{"formula": "a-HfO2 slab with 6.7 surface OH per nm²", "case": "reaction HfCp2Me2 → Hf(C5H5)2Me* + Me* (HfCp2Me2 = bis(cyclopentadienyl)dimethylhafnium), surface cell area 1.19 nm²", "xc": "r²SCAN+rVV10", "remark": "not checked against measurements; one patch of a glass that a learned potential made", "reaction energy (from the separated reactants to the adsorbed products) [eV]": -1.03}